First-principles data

| Compound | System | Functional | Remark | Result |
|---|---|---|---|---|
| Ru(0001)-(2×2)-O (0.25 ML, hcp sites) | bis(ethylcyclopentadienyl)ruthenium adsorbed on a full inhibitor layer of aniline (bound by aniline → C6H6N* + ½ H2; 4.0 per nm²), less one molecule per cell,, 1.76 nm² cell | transition-state theory on rev-vdW-DF2//r²SCAN+rVV10 | not checked against measurements; with estimated vibrations | log10 k_des (k_des in s⁻¹) for desorption of the intact molecule at 150 °C 11.8 |
| amorphous HfO2 with 6.7 OH per nm² | H2O adsorbed on a full inhibitor layer of butanoic acid (bound by nPrCOOH + OH* → C4H7O2* + H2O; 5.0 per nm²), 1.19 nm² cell, gas at 10 Pa | transition-state theory on ωB97M-V//r²SCAN+rVV10 | r2SCAN+rVV10 missed its lab check on layers' densities and losses; one patch of a glass that a learned potential made | base-10 logarithm of the equilibrium fractional coverage of the intact adsorbate at 250 °C, without reactions -4.7 |
| OH-terminated amorphous SiO2 (4.1 OH nm⁻²) | reaction [C7H17NO2Si]H* + Ru(EtCp)2 → [C7H17NO2Si]Ru(EtCp)* + EtCpH (Ru(EtCp)2 = bis(ethylcyclopentadienyl)ruthenium) at a full inhibitor layer of (3-aminopropyl)triethoxysilane (bound by APTES + H* → SiC7H18NO2* + C2H6O; 1.4 per nm²), 1.45 nm² cell, gas at 10 Pa | transition-state theory on HSE06-D3(BJ)//r²SCAN+rVV10 | not checked against measurements; one patch of a glass that a learned potential made; the separated products may be too high; the slab has a lower form; with estimated vibrations | Arrhenius activation energy for product desorption into the gas phase at 250 °C 0.91 eV; log10 k in s⁻¹ for the product desorption step at 250 °C 11.8 |
| bare (111) face of copper | reaction [C4H9S]* + Ru(chd)(CO)3 → [C4H9S]Ru(chd)(CO)2* + CO (Ru(chd)(CO)3 = tricarbonyl(1,3-cyclohexadiene)ruthenium) at a full inhibitor layer of butanethiol (bound by BuSH → C4H9S* + ½ H2; 6.1 per nm²), 1.48 nm² cell, gas at 10 Pa | transition-state theory on optB88-vdW//r²SCAN+rVV10 | not checked against measurements; from a constrained structure, not a true saddle; with estimated vibrations | log10 k_fwd (k_fwd in s⁻¹, adsorbed reactant) at 250 °C -57.4 |